Calculations on Ga-substituted SrZrO3 perovskite (2 Ga replacing Zr, 1 O vacancy, 8-f.u. cell) (lowest arrangement found, stress-free, space group Amm2, pseudocubic axes a ≤ b ≤ c) with GGA-PBEsol (remark: not checked against measurements; its symmetry isn't settled; includes local shifts around the defects) yield an average polar displacement of Zr along a of 0.010 Å, a mean polar off-centring of zirconium along the b axis of 0.010 Å and a mean Zr polar displacement along the c axis of 0.000 Å.